Simulation summary

With DFT-PBEsol, we obtain for Mg2Cd2SeTe3 (Fmm2) (+0.8% biaxial strain in the (001) plane) a volume of 32 Å³/atom.

With DFT-PBEsol, we obtain for Ge3Si3N8 (R3) (-3.6% biaxial strain in the (0001) plane) a volume of 10 Å³/atom.

With MACE-MPA-0 (machine-learned potential), we obtain for ordered WGe0.25Si1.75 (#38) (at 2 GPa) a volume of 14 Å³/atom.

Calculations on SnSiN2O (#9) with SevenNet-0+D3(BJ) (machine-learned potential) yield a volume of 15 Å³/atom.

With SevenNet-0 (machine-learned potential), we obtain for GaAlBAs3 (#156) a volume of 20 Å³/atom.

Calculations on Pb2HfTiO6 (#123) with r²SCAN+rVV10 yield a volume of 13 Å³/atom.

Calculations on HfZrO4 (P-4m2) (-0.8% uniaxial strain along [001]) with SevenNet-l3i5 (machine-learned potential) yield a volume of 11 Å³/atom.

With PW91, we obtain for SrIr2 (Fd-3m) (-1% biaxial strain in the (001) plane) a volume of 19 Å³/atom.

With GFN1-xTB (tight binding), we obtain for WMoS3Se (#156) a volume of 18 Å³/atom.

With PET-OMAD-S (machine-learned potential), we obtain for ordered In0.5Al0.5Bi (#166) (-1.5% uniaxial strain along [0001]) a volume of 28 Å³/atom.

With DFT-PBE, we obtain for LaScGa2O6 (#123) a volume of 11 Å³/atom.

Calculations on C3Si2 (#160) (-1% biaxial strain in the (11-20) plane) with MACE-MPA-0 (machine-learned potential) yield a volume of 10 Å³/atom.